Simulation summary

Compound & Space group & Method & Energy above the other structure by the RPA [meV per atom] \\
\hline
ScO & Pmmn & the RPA on two polymorphs (on r2SCAN's orbitals) & -46 \\